Q: What does r²SCAN give for a Ga atom (bonded to 4 O; 2.75 Å from the defect) at an O vacancy (charge 0; the missing O was bonded to 2 Ga and 1 Zn; nearest metals Zn at 1.4 Å, Ga at 1.7 Å, Ga at 2.8 Å, Ga at 3.6 Å and In at 3.7 Å) in InGaZnO₄ in a low-density amorphous state at 5.24 g/cm³ (remark: such values missed their lab check; a learned potential made the glass)?
A: The ⁷¹Ga C_Q is 17.0 MHz and the EFG asymmetry parameter η is 0.50.